Computed values

compound; space group; functional; result
LaCeNi2Ge4; Amm2; r²SCAN; "mean atoms-in-molecules (AIM) basin volume for La 21.4 Å³; mean atoms-in-molecules (AIM) basin volume for Ce 20.9 Å³; mean atoms-in-molecules (AIM) basin volume for Ni 14.3 Å³; mean atoms-in-molecules (AIM) basin volume for Ge 20.2 Å³"
Sc2RhSn; P4/mmm; r²SCAN; "mean atoms-in-molecules (AIM) basin volume for Sc 11.6 Å³; mean atoms-in-molecules (AIM) basin volume for Rh 24.9 Å³; mean atoms-in-molecules (AIM) basin volume for Sn 30.4 Å³"
Ca2La3Bi3; P63/mcm; r²SCAN+rVV10; "mean atoms-in-molecules (AIM) basin volume for Ca 15.8 Å³; mean atoms-in-molecules (AIM) basin volume for La 29.9 Å³; mean atoms-in-molecules (AIM) basin volume for Bi 46.4 Å³"
KLi3SiS4; P-1; r²SCAN; "mean atoms-in-molecules (AIM) basin volume for K 21.6 Å³; mean atoms-in-molecules (AIM) basin volume for Li 3.7 Å³; mean atoms-in-molecules (AIM) basin volume for Si 5.7 Å³; mean atoms-in-molecules (AIM) basin volume for S 37.0 Å³"
AgB2AsO6; C2/c; r²SCAN+rVV10; "mean atoms-in-molecules (AIM) basin volume for Ag 17.7 Å³; mean atoms-in-molecules (AIM) basin volume for B 1.4 Å³; mean atoms-in-molecules (AIM) basin volume for As 7.7 Å³; mean atoms-in-molecules (AIM) basin volume for O 14.7 Å³"
ScMnGa; P63/mmc; r²SCAN; "mean atoms-in-molecules (AIM) basin volume for Sc 11.9 Å³; mean atoms-in-molecules (AIM) basin volume for Mn 17.6 Å³; mean atoms-in-molecules (AIM) basin volume for Ga 23.4 Å³"
AgBiAuTe3; P21/m; r²SCAN+rVV10; "mean atoms-in-molecules (AIM) basin volume for Ag 20.1 Å³; mean atoms-in-molecules (AIM) basin volume for Bi 26.8 Å³; mean atoms-in-molecules (AIM) basin volume for Au 23.2 Å³; mean atoms-in-molecules (AIM) basin volume for Te 33.9 Å³"
Rb2USe3S; Immm; r²SCAN+rVV10; "mean atoms-in-molecules (AIM) basin volume for Rb 29.6 Å³; mean atoms-in-molecules (AIM) basin volume for U 18.1 Å³; mean atoms-in-molecules (AIM) basin volume for Se 41.6 Å³; mean atoms-in-molecules (AIM) basin volume for S 29.6 Å³"
C12H8ClFN4O7; P-1; r²SCAN+rVV10; "mean atoms-in-molecules (AIM) basin volume for C 9.4 Å³; mean atoms-in-molecules (AIM) basin volume for H 4.4 Å³; mean atoms-in-molecules (AIM) basin volume for O 15.4 Å³; mean atoms-in-molecules (AIM) basin volume for N 8.4 Å³; mean atoms-in-molecules (AIM) basin volume for Cl 30.8 Å³; mean atoms-in-molecules (AIM) basin volume for F 14.6 Å³"
Rb2SnAs2; Ibam; r²SCAN+rVV10; "mean atoms-in-molecules (AIM) basin volume for Rb 31.9 Å³; mean atoms-in-molecules (AIM) basin volume for Sn 23.1 Å³; mean atoms-in-molecules (AIM) basin volume for As 46.3 Å³"
Sc4SiTe3; I4/mmm; r²SCAN; "mean atoms-in-molecules (AIM) basin volume for Sc 12.3 Å³; mean atoms-in-molecules (AIM) basin volume for Si 33.9 Å³; mean atoms-in-molecules (AIM) basin volume for Te 37.3 Å³"
V2SiO4; Pnma; r²SCAN+U; "mean atoms-in-molecules (AIM) basin volume for V 10.5 Å³; mean atoms-in-molecules (AIM) basin volume for Si 2.9 Å³; mean atoms-in-molecules (AIM) basin volume for O 13.4 Å³"
Sc3Ni4Si4; Immm; r²SCAN; "mean atoms-in-molecules (AIM) basin volume for Sc 10.6 Å³; mean atoms-in-molecules (AIM) basin volume for Ni 15.1 Å³; mean atoms-in-molecules (AIM) basin volume for Si 16.7 Å³"
WMo2; P-3m1; r²SCAN; "mean atoms-in-molecules (AIM) basin volume for W 16.8 Å³; mean atoms-in-molecules (AIM) basin volume for Mo 15.2 Å³"
NdBi2O4Br; P4/mmm; r²SCAN; "mean atoms-in-molecules (AIM) basin volume for Nd 15.8 Å³; mean atoms-in-molecules (AIM) basin volume for Bi 20.5 Å³; mean atoms-in-molecules (AIM) basin volume for O 13.7 Å³; mean atoms-in-molecules (AIM) basin volume for Br 33.6 Å³"
Rb2TiF8; C2/m; r²SCAN; "mean atoms-in-molecules (AIM) basin volume for Rb 27.5 Å³; mean atoms-in-molecules (AIM) basin volume for Ti 6.4 Å³; mean atoms-in-molecules (AIM) basin volume for F 16.1 Å³"
Rb2Li2ZrSe4; C2/m; r²SCAN+rVV10; "mean atoms-in-molecules (AIM) basin volume for Rb 27.7 Å³; mean atoms-in-molecules (AIM) basin volume for Li 3.5 Å³; mean atoms-in-molecules (AIM) basin volume for Zr 13.9 Å³; mean atoms-in-molecules (AIM) basin volume for Se 38.0 Å³"
Fe19Si12O48; P-1; r²SCAN+U; "mean atoms-in-molecules (AIM) basin volume for Fe 8.9 Å³; mean atoms-in-molecules (AIM) basin volume for Si 2.8 Å³; mean atoms-in-molecules (AIM) basin volume for O 13.9 Å³"
Rb3Na3ZnF8; R-3m; r²SCAN; "mean atoms-in-molecules (AIM) basin volume for Rb 23.5 Å³; mean atoms-in-molecules (AIM) basin volume for Na 8.6 Å³; mean atoms-in-molecules (AIM) basin volume for Zn 8.9 Å³; mean atoms-in-molecules (AIM) basin volume for F 16.7 Å³"
Cs3PaSe4; Cmmm; r²SCAN+rVV10; "mean atoms-in-molecules (AIM) basin volume for Cs 40.6 Å³; mean atoms-in-molecules (AIM) basin volume for Pa 21.0 Å³; mean atoms-in-molecules (AIM) basin volume for Se 40.7 Å³"
Ba2BiScO6; Fm-3m; r²SCAN; "mean atoms-in-molecules (AIM) basin volume for Ba 22.5 Å³; mean atoms-in-molecules (AIM) basin volume for Bi 11.8 Å³; mean atoms-in-molecules (AIM) basin volume for Sc 8.2 Å³; mean atoms-in-molecules (AIM) basin volume for O 13.7 Å³"
SrAgGe; Imm2; r²SCAN; "mean atoms-in-molecules (AIM) basin volume for Sr 19.1 Å³; mean atoms-in-molecules (AIM) basin volume for Ag 25.6 Å³; mean atoms-in-molecules (AIM) basin volume for Ge 26.9 Å³"
CoNi; I41/amd; r²SCAN; "mean atoms-in-molecules (AIM) basin volume for Co 10.5 Å³; mean atoms-in-molecules (AIM) basin volume for Ni 10.8 Å³"
Sc3CuSn3; C2/m; r²SCAN; "mean atoms-in-molecules (AIM) basin volume for Sc 13.0 Å³; mean atoms-in-molecules (AIM) basin volume for Cu 18.3 Å³; mean atoms-in-molecules (AIM) basin volume for Sn 31.7 Å³"